r2SCAN+rVV10//rev-vdW-DF2 predicts that AlHI2_ads → AlI2_ads + H_ads on aluminum-terminated Ni2Al3(10-11) (remark: this method puts whole depositions too far uphill) has a ΔE of reaction with adsorbates at infinite separation of 0.25 eV.
optB88-vdW//rev-vdW-DF2 gives the bond scission of adsorbed CCCHO that gives CCCO* and H* on rhodium (100) (remark: not checked against measurements) a ΔE of reaction with adsorbates at infinite separation of 0.10 eV.
optB88-vdW//rev-vdW-DF2 predicts that the reaction IrCp(CO)2* → Ir(cyclo[CCHCHCHCH])(CO)2* + H* on Ir(100) (remark: this method puts whole depositions too far uphill; an adsorbate's ring lies on the surface, and has nearly left its metal) has a ΔE of reaction with adsorbates at infinite separation of -0.55 eV.
HSE06-D3(BJ)//r2SCAN+rVV10 with a CCSD(T) cluster correction gives the reaction O-SiH2(NEt2)* + H2O2 → O-SiH2(OOH)* + HNEt2 (co-reactant's ligand exchange; following O-H* + SiH2(NEt2)2 → O-SiH2(NEt2)* + HNEt2; the grafted Si is bonded to one O of the surface) on α-cristobalite SiO2(101) with 4.9 single silanols per nm² (1.63 nm² cell) (remark: not checked against measurements; other bonds change too) an E_rxn (non-interacting reactants to non-interacting products) of -0.28 eV, an E(adsorbed products before desorption) − E(separated reactants) of -1.04 eV and a ΔE for desorption of the volatile product of 0.76 eV.